Computed values

With optB86b-vdW, we obtain for KSrI2F (P4/nmm) a crystallographic density Dx of 4.18 g/cm³.

With r2SCAN+U, we obtain for Sr2NiMoO6 (I4/m) a crystallographic density Dx of 5.80 g/cm³ and a ΔE vs. competing phases of -21 meV per atom.

With r2SCAN, we obtain for Cu2HfS3 (P31c) a crystallographic density Dx of 6.21 g/cm³, a ΔE vs. competing phases of -14 meV per atom and an atomization energy per atom of 4.87 eV atom⁻¹.

With r2SCAN, we obtain for Ta8Ni15Pt8 (P-4m2) (NM calculation) a crystallographic density Dx of 15.30 g/cm³, an atomization energy per atom of 6.28 eV atom⁻¹ and a DOS at EF of 0.451 per eV per atom.

Calculations on Ti8SnO (C222_1) with r2SCAN yield a crystallographic density Dx of 5.28 g/cm³, a ΔE vs. competing phases of 40 meV per atom, an atomization energy per atom of 5.07 eV atom⁻¹ and a DOS at EF of 0.74 per eV per atom.

Calculations on HfMoN3 (Cmcm) with r2SCAN yield a crystallographic density Dx of 10.01 g/cm³, an atomization energy per atom of 6.30 eV atom⁻¹ and a DOS at EF of 0.314 per eV per atom.

With r2SCAN, we obtain for Ta7Al (Im-3m) a crystallographic density Dx of 15.21 g/cm³, a ΔE vs. competing phases of 57 meV per atom, an atomization energy per atom of 7.43 eV atom⁻¹ and a DOS at EF of 0.96 per eV per atom.

In experiments on Lu2CdSe4 (spinel, Fd-3m), the density is 6.7 g/cm³. With r2SCAN+rVV10, we obtain for Lu2CdSe4 (Imma) a crystallographic density Dx of 7.23 g/cm³, a ΔE vs. competing phases of 69 meV per atom and an atomization energy per atom of 4.68 eV atom⁻¹.